compound & space group & theory & result \\
\hline
orthorhombic Li4CaB2O6 & #58 & r2SCAN & magnitude of the B quadrupole coupling constant 2.66 MHz; highest pure quadrupole resonance frequency of boron 1.33 MHz \\
Rb3Y2InS6 & C2/m & r2SCAN+rVV10 & calculated direct gap E_g^dir 2.60 eV \\
GdErAg2S4 & Cmm2 & r2SCAN & density of states effective mass for electrons 0.56 m₀; N_C (300 K) 1.1e+19 cm⁻³; energy offset of the next same-spin conduction band 0.17 eV; effective mass of a hole (m*_h) 0.72 m₀; m*_DOS,h 0.70 m₀; hole effective density of states (Nv) at 300 K 1.5e+19 cm⁻³ \\
monoclinic C12H9BrClN3O3 & #9 & r2SCAN+rVV10 & electron band mass 15.00 m₀ \\
orthorhombic ZnZr3 & #51 & r2SCAN & DOS at E_F 0.73 per eV per atom \\
moganite-type AlPO4 & P2/c & r2SCAN & average atomic basin volume of aluminum from Bader analysis 3.5 Å³; average atomic basin volume of phosphorus from Bader analysis 2.6 Å³; average atomic basin volume of oxygen from Bader analysis 17.8 Å³ \\
rhombohedral HfScPSe & #160 & r2SCAN & intraband plasma frequency 1.93 eV; Fermi velocity v_F (rms) 3.78 ×10⁵ m/s; ρλ 54.8 ×10⁻¹⁶ Ω m²; smallest principal plasma frequency 1.31 eV; largest principal plasma frequency 2.17 eV; ρλ along the most favorable axis 43.9 ×10⁻¹⁶ Ω m² \\
LaSc4Ag5 & P4/mmm & r2SCAN & partial DOS of La 5d states at E_F per eV and La atom 1.32; partial DOS of La 4f states at E_F per eV and La atom 0.13; partial DOS of Sc 3d states at E_F per eV and Sc atom 0.87; partial DOS of Ag 4d states at E_F per eV and Ag atom 0.062 \\